Compound, System, Method, Remark, ³¹P Fermi contact hyperfine constant [MHz], b(³¹P) (A∥ = a + 2b) [MHz]
GaP, "point defect Pt_Ga, charge -2, spin 1/2, about Cs symmetry, nucleus: P with 4 Ga at 2.36 to 2.38 Å, 6.03 Å from the atom with the most spin", DD-PBE0 on HSE06 geometries, the isotropic part lacks core polarization, 39.5, 5.08